Computed values

HISS predicts that C interstitial near the 4H-SiC(11$\bar{2}$0)/nitrided SiO$_2$ interface (0.9 Å deep in the 4H-SiC at interface 2, +2 charge state bonded to 1 C + 2 Si, -2 charge state bonded to 4 Si) (remark: one site in one model; a metastable level in HSE06; the defect moves or rebonds away from this site; not converged with the cell's size; the same calculation in HSE06 missed its lab check) has an E$_t$ − E$_v$ (0/-1), 4H-SiC of 2.91 eV and an E$_t$ − E$_v$ (-1/-2), 4H-SiC of 2.39 eV.